Calculated properties

DD-PBE0 on r²SCAN geometries predicts that W interstitial in a-LaAlO3 (q = +2, E_F = E_g/2 above the VBM, average of the lowest-energy sites of all cells) (remark: not checked against measurements; a learned potential made the glass) has a solution energy (against a free W atom) of -5.21 eV.
RPBE on r²SCAN geometries gives Pt on Si's site in Ni2Si [Pnma] (remark: not checked against measurements) a solution energy (against bulk Pt and bulk Si) of 1.64 eV.
optB86b-vdW on r²SCAN geometries predicts that Au_Ru in TiRu [Pm-3m] (chemical-potential range limited by precipitation of the pure elements or by vacancies forming spontaneously, without other compounds as competing phases) (remark: not checked against measurements) has a solution energy (Ru-rich, Au from bulk Au) of 1.49 eV and a solution energy (Ti-rich, Au from bulk Au) of -0.03 eV.
r2SCAN predicts that interstitial Ag in a bond-switching model of normal-density amorphous SiO2 (q = -1, E_F = E_g/2 above the VBM, average of the lowest-energy sites of all cells) (remark: not checked against measurements; the glass is a bond-switching model) has a solution energy (against bulk Ag) of 4.10 eV and a solution energy (against a free Ag atom) of 1.23 eV.
RPBE on r²SCAN geometries predicts that Bi_Si in Ti5Si3 [P6_3/mcm] (remark: not checked against measurements) has a solution energy (against bulk Bi and bulk Si) of 2.36 eV.
r2SCAN gives Co interstitial in a-Hf2Si2O5N2 (q = -1, E_F = E_g/2 above the VBM, average of the lowest-energy sites of all cells) (remark: not checked against measurements; a learned potential made the glass) a solution energy (against bulk Co) of 2.69 eV and a solution energy (against a free Co atom) of -1.94 eV.
r2SCAN gives interstitial Hf in a-SiN:H with 20 at.% H (q = +1, E_F = E_g/2 above the VBM, average of the lowest-energy sites of all cells) (remark: not checked against measurements; the glass is a bond-switching model; charge or spin leaves the guest in some cells; the glass settled further in some cells) a solution energy (against bulk Hf) of 0.72 eV and a solution energy (against a free Hf atom) of -5.64 eV.
r²SCAN+rVV10 on r²SCAN geometries gives Co interstitial in a-MgSiO3 (q = +2, E_F = E_g/2 above the VBM, average of the lowest-energy sites of all cells) (remark: not checked against measurements; a learned potential made the glass; the glass settled further in some cells) a solution energy (against bulk Co) of 1.49 eV and a solution energy (against a free Co atom) of -3.40 eV.
PBEsol on r²SCAN geometries gives Ge on N's site in TaN [P-62m] (rich limits set by the pure elements or spontaneous vacancies, ignoring other compounds) (remark: not checked against measurements; may not be converged with the cell's size) a solution energy (Ta-rich, Ge from bulk Ge) of 4.47 eV and a solution energy (N-rich, Ge from bulk Ge) of 7.16 eV.
PBEsol on r²SCAN geometries predicts that Co interstitial in a-Zr2Al2O7 (q = +2, E_F = E_g/2 above the VBM, average of the lowest-energy sites of all cells) (remark: not checked against measurements; a learned potential made the glass; an electronic state is unsure) has a solution energy (against bulk Co) of 1.61 eV and a solution energy (against a free Co atom) of -4.21 eV.
r2SCAN predicts that Mg_i in AlTi2C [P6_3/mmc] (remark: not checked against measurements; it pushes an atom of Al off its site) has a solution energy (against bulk Mg) of 1.90 eV.
RPBE on r²SCAN geometries predicts that In_Al in AlMo3 [Pm-3n] (chemical-potential range limited by precipitation of the pure elements or by vacancies forming spontaneously, without other compounds as competing phases) (remark: not checked against measurements) has a solution energy (Mo-rich, In from bulk In) of 0.90 eV and a solution energy (Al-rich, In from bulk In) of 1.82 eV.